Calculated properties

Compound; Symmetry; Case; Method; Remark; Result
3C-gallium phosphide; -; As interstitial defect (As_i); r²SCAN with HSE06 band edges; "a lower state may be missing; the guest may have taken a host atom's site"; mean phonon energy (hole capture at charge -1) 30 meV
YAG (Y3Al5O12); Ia-3d; B on Al's site, on the 24d site with 4 O neighbours at a mean 1.77 Å; r²SCAN with HSE06 band edges + a polaron self-interaction correction; a charge may not be stable; "mean phonon energy (electron capture at charge +1) 60 meV; lower bound on the Huang Rhys factor (electron capture at charge +1) 27.3"